DFT results

YMn3O5 in No. 194 | DFT (r2SCAN) | flatness of the crystal's equilibrium form 1 | energy of formation of a 5 nm nanocrystal -2.394 eV per atom
Hf3CO in No. 160 | DFT (r2SCAN) | shear modulus of elasticity 126 GPa | Young's modulus E 310 GPa
Hf4SeS in P4mm | DFT (r2SCAN) (remark: the magnetic order is undecided) | max. atomic moment 0.17 Bohr magnetons | volume magnetization μ0M 0.00 T | magnitude of the spin polarisation of the Fermi-level density of states 0.00 % | FM stabilisation energy against the most favourable competing order -1 meV per magnetic atom
Ba8Pb4O15 in No. 99, spin polarization neglected | hybrid DFT (HSE06) | ρ 7.18 g/cm3
NaMnFeO4 in No. 2 | r²SCAN+U (remark: the magnetic order is undecided) | net magnetic moment μ 0.00 μ_B/atom
WMoO6 in No. 4, (100) surface | DFT (r2SCAN) (remark: may be polar) | surface energy 1.75 J/m^2
Ta3Re in No. 71 | DFT (r2SCAN) | net magnetic moment μ 0.00 μ_B/atom
Ba2Ge2C3 in No. 12 | DFT (PBEsol) | shear modulus of elasticity 41 GPa | Young's modulus E 101 GPa
Co2Pt7 in No. 162 | DFT (r2SCAN) | ρ 18.76 g/cm3 | ΔE vs. competing phases 17 meV per atom | cohesive energy per atom 5.57 eV per atom | DOS at the Fermi level 0.77 per eV per atom
BaAg2SiO4 in No. 23 | hybrid DFT (HSE06) | computed minimum direct band gap 3.25 eV | computed Eg^SOC 2.03 eV
YTi5Pt5AuSnGe5 in No. 25 | DFT (r2SCAN) | computed bandgap energy 0.78 eV
LiBa3SbO6 in No. 167 | DFT (r2SCAN) | formation energy per atom -2.54 eV per atom